DFT results

| formula | symmetry | system | theory | remark | result |
|---|---|---|---|---|---|
| disilicon dinitride oxide (Si2N2O) | No. 36 | Sb atom occupying a Si lattice site, net spin 0 μB at charge +1 and 1 μB at charge 0 | r2SCAN + one-dimensional multiphonon theory with HSE06 coupling | such values missed their lab check badly, and real capture can be far faster | direct multiphonon capture cross-section at 300 K (hole capture at charge 0) 7.1e-17 cm² |
| 4H-SiC | P63mc | N on C's site next to O on C's site, on the hexagonal site of C and the quasi-cubic site of C, net spin 1 μB at charge 0 and 0 μB at charge -1, in a metastable form at charge 0 | DD-r2SCAN + one-dimensional multiphonon theory with HSE06 coupling | one charge is never the lowest (negative U); it has rearranged away from the named sites; one vibration describes it poorly; from an extrapolated curve; such values missed their lab check badly, and real capture can be far faster | direct multiphonon capture cross-section at 300 K (electron capture at charge 0) 3.6e-16 cm² |